DFT results

RPBE//r2SCAN+rVV10 predicts that the etch step (*Si)3SiH + HF(g) + H2O(g) → (*Si)3SiF + H2(g) + H2O(g) (HF replacing H, with H2O as the proton's relay) on Si(111) terminated with one H per outermost Si atom (1.15 nm² cell) (remark: r2SCAN+rVV10 missed its lab check on barriers) has an activation barrier (from the adsorbed state) of 1.43 eV, a transition-state energy (relative to the separated reactants) of 1.23 eV and a reverse barrier (from the adsorbed products) of 2.12 eV.

RPBE//r2SCAN+rVV10 predicts that the etch step (*O)3Si(OH) + HF(g) + HF(g) → (*O)2SiF(OH) + *OH + HF(g) (HF breaking the Si-O back bond, with a second HF as the proton's relay) on amorphous SiO2 with 4.1 OH per nm² (at a site where one Si atom starts bonded to O at 1.59, O at 1.61, O at 1.64, O at 1.65 Å, 1.45 nm² cell) (remark: r2SCAN+rVV10 missed its lab check on barriers; one patch of a glass that a learned potential made; one site of one small amorphous model; the saddle covers only part of the step; the surface is metastable, as it has a lower form) has an activation barrier (from the adsorbed state) of 1.39 eV, a transition-state energy (relative to the separated reactants) of 0.63 eV and a reverse barrier (from the adsorbed products) of 0.38 eV.

HSE06-D3(BJ)//r2SCAN+rVV10 gives the reaction Ru(tmm)(CO)3 → Ru(tmm)(CO)2* + CO (Ru(tmm)(CO)3 = tricarbonyl(trimethylenemethane)ruthenium) at a full inhibitor layer of 1,2,4-triazole (bound by triazole + NH2* → C2H2N3* + NH3; 3.4 per nm²) on amorphous Si3N4 surface with 4.3 NH2 nm⁻² and 4.3 NH nm⁻² (1.16 nm² cell) (remark: not checked against measurements; a higher saddle may lie on the way; its edge-sharing tetrahedra may be unusually reactive; one patch of a glass that a learned potential made; the slab has a lower form) an activation barrier (from the adsorbed state) of 2.02 eV.

ωB97M-V//r2SCAN+rVV10 predicts that the reaction Ge-H* + HfCl4 → Ge-Cl* + HfHCl3 on Si0.5Ge0.5(100)(2×1) at 1 ML H coverage (one H on each dimer atom) (1.22 nm² cell) (remark: r2SCAN+rVV10 missed its lab check on barriers; one random arrangement of the alloy) has an activation barrier (from the adsorbed state) of 1.35 eV and a transition-state energy (relative to the separated reactants) of 0.72 eV.